Computed values

Compound & Space group & Method & Remark & Result \\
\hline
trigonal Co9Ir5 & P3m1 & PET-OMat-S (machine-learned potential) & - & elastic modulus C44 90.23 GPa; Poisson's ratio (Voigt–Reuss–Hill average) 0.259 \\
rhombohedral Hg3Se2Te2Zn & R3m & Stillinger-Weber (force field) & - & elastic modulus C44 16.87 GPa; Poisson's ratio (Voigt–Reuss–Hill average) 0.345; polycrystalline longitudinal elastic wave velocity v_l 3.045 km/s; transverse acoustic velocity v_T in polycrystalline form 1.480 km/s; Debye temperature from elastic wave velocities 160.7 K \\
tetragonal H4PdRb2 & P42/mnm & SevenNet-l3i5 (machine-learned potential) & - & elastic modulus C44 4.63 GPa; Poisson's ratio (Voigt–Reuss–Hill average) 0.332; polycrystalline longitudinal elastic wave velocity v_l 2.757 km/s; transverse acoustic velocity v_T in polycrystalline form 1.382 km/s; Debye temperature from elastic wave velocities 165.5 K \\
tetragonal AgAl2LiS4 & I-4 & PET-OMAD-S+D3(BJ) (machine-learned potential) & - & elastic modulus C44 28.07 GPa; Poisson's ratio (Voigt–Reuss–Hill average) 0.351; polycrystalline longitudinal elastic wave velocity v_l 5.308 km/s; transverse acoustic velocity v_T in polycrystalline form 2.543 km/s; Debye temperature from elastic wave velocities 317.0 K \\
trigonal Ag2Cu7 & P-31m & PET-OMat-S (machine-learned potential) & - & elastic modulus C44 33.19 GPa; Poisson's ratio (Voigt–Reuss–Hill average) 0.372; polycrystalline longitudinal elastic wave velocity v_l 4.322 km/s; transverse acoustic velocity v_T in polycrystalline form 1.951 km/s; Debye temperature from elastic wave velocities 276.9 K \\
Ta8CoNi3Al12 & R-3m & MACE-MPA-0 (machine-learned potential) & - & elastic modulus C44 106.7 GPa; maximum zone-centre phonon frequency ω_max of the modelled cell 475.1 cm⁻¹; E_mix (ref. Ta2NiAl3 and Ta2CoAl3, both R-3m) 0.612 meV/atom; Poisson's ratio (Voigt–Reuss–Hill average) 0.253; polycrystalline longitudinal elastic wave velocity v_l 5.957 km/s; transverse acoustic velocity v_T in polycrystalline form 3.424 km/s \\
trigonal Ba2Ca7 & P-31m & PET-OMat-S (machine-learned potential) & - & elastic modulus C44 5.38 GPa; Poisson's ratio (Voigt–Reuss–Hill average) 0.318 \\
tetragonal AgCu2Y3 & P4/mmm & MACE-MPA-0 (machine-learned potential) & - & elastic modulus C44 36.85 GPa; Poisson's ratio (Voigt–Reuss–Hill average) 0.291; polycrystalline longitudinal elastic wave velocity v_l 4.245 km/s; transverse acoustic velocity v_T in polycrystalline form 2.306 km/s; Debye temperature from elastic wave velocities 271.9 K \\
tetragonal B4GaP4Sb & I-4 & PET-OMAD-S (machine-learned potential) & - & elastic modulus C44 112.7 GPa; Poisson's ratio (Voigt–Reuss–Hill average) 0.206; empirically predicted hardness H_V 14.43 GPa; polycrystalline longitudinal elastic wave velocity v_l 7.805 km/s; transverse acoustic velocity v_T in polycrystalline form 4.749 km/s; Debye temperature from elastic wave velocities 647.2 K \\
hexagonal Ca2Mg6Y & P6/mmm & PET-OMat-S (machine-learned potential) & - & elastic modulus C44 12.10 GPa; Poisson's ratio (Voigt–Reuss–Hill average) 0.254; polycrystalline longitudinal elastic wave velocity v_l 5.030 km/s; transverse acoustic velocity v_T in polycrystalline form 2.890 km/s; Debye temperature from elastic wave velocities 315.6 K \\
rhombohedral HgS2Te3Zn4 & R3m & Stillinger-Weber (force field) & - & elastic modulus C44 22.79 GPa; Poisson's ratio (Voigt–Reuss–Hill average) 0.344; polycrystalline longitudinal elastic wave velocity v_l 4.468 km/s; transverse acoustic velocity v_T in polycrystalline form 2.181 km/s; Debye temperature from elastic wave velocities 247.2 K \\
rhombohedral Au2Ba6IrPt & R3 & PET-MAD-S 1.6 (machine-learned potential) & - & elastic modulus C44 14.46 GPa; Poisson's ratio (Voigt–Reuss–Hill average) 0.339 \\
tetragonal AgSb5Sn4 & I4/mmm & PET-OMat-S (machine-learned potential) & - & elastic modulus C44 9.31 GPa; Poisson's ratio (Voigt–Reuss–Hill average) 0.319; polycrystalline longitudinal elastic wave velocity v_l 3.451 km/s; transverse acoustic velocity v_T in polycrystalline form 1.780 km/s; Debye temperature from elastic wave velocities 194.3 K \\
tetragonal MgRhZn & I4/mmm & PET-OMat-S (machine-learned potential) & - & elastic modulus C44 9.76 GPa; Poisson's ratio (Voigt–Reuss–Hill average) 0.390; polycrystalline longitudinal elastic wave velocity v_l 4.139 km/s; transverse acoustic velocity v_T in polycrystalline form 1.760 km/s; Debye temperature from elastic wave velocities 232.8 K \\
rhombohedral Co2RhSc4Zn & R-3m & PET-OMat-S (machine-learned potential) & - & elastic modulus C44 48.23 GPa; Poisson's ratio (Voigt–Reuss–Hill average) 0.307 \\
CsK2OCl & P4/mbm & DFT (PBEsol) & - & elastic modulus C44 8.45 GPa; maximum zone-centre phonon frequency ω_max of the modelled cell 272.7 cm⁻¹; Poisson's ratio (Voigt–Reuss–Hill average) 0.259; polycrystalline longitudinal elastic wave velocity v_l 3.399 km/s; transverse acoustic velocity v_T in polycrystalline form 1.940 km/s; Debye temperature from elastic wave velocities 208.3 K \\
tetragonal ordered Cd0.2Hg0.8Te & I-4m2 & DFT (PBEsol) & - & elastic modulus C44 19.96 GPa; Poisson's ratio (Voigt–Reuss–Hill average) 0.353; polycrystalline longitudinal elastic wave velocity v_l 2.852 km/s; transverse acoustic velocity v_T in polycrystalline form 1.360 km/s; Debye temperature from elastic wave velocities 139.6 K \\
rhombohedral Al3BiGaP3 & R3m & DFT (PBEsol) & - & elastic modulus C44 32.56 GPa; Poisson's ratio (Voigt–Reuss–Hill average) 0.277; polycrystalline longitudinal elastic wave velocity v_l 5.412 km/s; transverse acoustic velocity v_T in polycrystalline form 3.006 km/s; Debye temperature from elastic wave velocities 351.5 K \\
rhombohedral Pb3S3SeSn & R3m & DFT (PBEsol) & - & elastic modulus C44 50.61 GPa; Poisson's ratio (Voigt–Reuss–Hill average) 0.265; polycrystalline longitudinal elastic wave velocity v_l 3.708 km/s; transverse acoustic velocity v_T in polycrystalline form 2.098 km/s; Debye temperature from elastic wave velocities 235.0 K \\
KLi2LuSb2 & P-3m1 & PET-OMAD-S (machine-learned potential) & - & elastic modulus C44 14.15 GPa; Poisson's ratio (Voigt–Reuss–Hill average) 0.201; polycrystalline longitudinal elastic wave velocity v_l 3.155 km/s; transverse acoustic velocity v_T in polycrystalline form 1.929 km/s; Debye temperature from elastic wave velocities 213.4 K \\
hexagonal AlNi3Ta2 & P63/mmc & MACE-MPA-0 (machine-learned potential) & - & elastic modulus C44 72.27 GPa; Poisson's ratio (Voigt–Reuss–Hill average) 0.290; polycrystalline longitudinal elastic wave velocity v_l 5.153 km/s; transverse acoustic velocity v_T in polycrystalline form 2.800 km/s; Debye temperature from elastic wave velocities 390.9 K \\
Zn5S4Se & I-4 & Stillinger-Weber (force field) & - & elastic modulus C44 31.28 GPa; maximum zone-centre phonon frequency ω_max of the modelled cell 459.9 cm⁻¹; Poisson's ratio (Voigt–Reuss–Hill average) 0.339; polycrystalline longitudinal elastic wave velocity v_l 5.201 km/s; transverse acoustic velocity v_T in polycrystalline form 2.569 km/s; Debye temperature from elastic wave velocities 313.3 K \\
Sc5SiS4 & I4/m & MACE-MPA-0 (machine-learned potential) & - & elastic modulus C44 46.02 GPa; Poisson's ratio (Voigt–Reuss–Hill average) 0.214; polycrystalline longitudinal elastic wave velocity v_l 7.077 km/s; transverse acoustic velocity v_T in polycrystalline form 4.268 km/s; Debye temperature from elastic wave velocities 534.9 K \\
Fe2Te & P-3m1 & r2SCAN+rVV10 & doubtful & elastic modulus C44 12.02 GPa; orbital moment of the most magnetic element 0.071 μB; Poisson's ratio (Voigt–Reuss–Hill average) 0.264 \\